Simulation summary

We ran PBEsol+DMFT on S substituting for Ni (site 1 of 2) in BaNi4O8 (R-3m) (1 in 8) and found that its long-time d-shell moment in the paramagnet (maximum over sites) is 1.638 μB and its largest unscreened (instantaneous) d-shell local moment is 1.749 μB.

We ran M11-L on Sr3TiAl2O9 (P-3m1) and found that its electronic density of states near the Fermi level (within about 0.4 eV) is 0.551 states/eV per atom.

We ran PBEsol on Sr3CaFe4O12 (Amm2) and found that its electronic density of states near the Fermi level (within about 0.4 eV) is 0.265 states/eV per atom, its spin polarization P close to the Fermi level is -32.76 % and its maximum spin magnetic moment on a single atom is 2.575 μB.

When TiNi3Zn2 (P-3m1) is calculated with r2SCAN, the a-axis length is 4.091 Å, the lattice parameter c is 9.982 Å, the density is 8.144 g/cm³, the mean distance to the closest neighbouring atom is 2.475 Å and the minimum atomic pair distance r_min is 2.455 Å.

We ran SevenNet-0 (machine-learned potential) on Ba6O5F (C2/m) and found that its lowest optical phonon frequency at Γ (imaginary shown as negative) is 56.63 cm-1.

We ran AM05 on a substitutional Ir impurity at the In site (Ir_In) in corundum-type indium oxide (1-in-12 replacement) and found that its M_tot per cell is 0.067 μB and its maximum spin magnetic moment on a single atom is 0.048 μB.

When Ga4TeSeS2 (Pm) is calculated with rVV10, the electron effective mass is 0.12 m0.

When the (110) surface of BaPdGe (P213) (14.3 Å film) is calculated with PBEsol, the vacuum work function is 2.47 eV.